Sc4LiAg3 (P4/mmm) / PET-OMAD-S (machine-learned potential) / bulk elastic modulus 66 GPa
chalcopyrite silver aluminium selenide (I-42d, tetragonal) / PBEsol / bulk elastic modulus 62 GPa
Nb2CuCS2 (P3m1, trigonal) / HSE06 / bulk elastic modulus 161 GPa
Mg3YLu2Pd2Au (Amm2) / PET-OMat-S (machine-learned potential) / bulk elastic modulus 71 GPa